DFT results

* In₂Rh₃Y (space group P3̄m1, #164): r2SCAN elastic shear modulus 60.9 GPa, tensile modulus 161 GPa, Poisson's ratio 0.32, calculated density 9.94 g/cm^3, inverse volume compressibility 150 GPa, A_U 0.28
* La₆SiAs₂Se₃ (space group C2/m, #12): r2SCAN+rVV10 unscreened intraband plasma energy 3.57 eV, minimum Drude plasma frequency over polarization directions 3.49 eV, lowest-energy plasmon 1.07 eV, transparency bandwidth above the plasmon resonance 0.00 eV, solar energy absorption of an opaque layer 67 %, visible transmittance T_vis at a film thickness of 10 nm 58 %
* AuBa₄N (space group Cmcm, #63): r2SCAN elastic constant C11 22.0 GPa, elastic constant C12 7.9 GPa, elastic constant C13 13.1 GPa, elastic constant C22 20.9 GPa, elastic constant C23 12.8 GPa, elastic constant C33 26.5 GPa
* AlFe₄Ge (space group C2/m, #12): r2SCAN elastic constant C11 189 GPa, elastic constant C12 136 GPa, elastic constant C13 130 GPa, elastic constant C22 277 GPa, elastic constant C23 31.7 GPa, elastic constant C33 303 GPa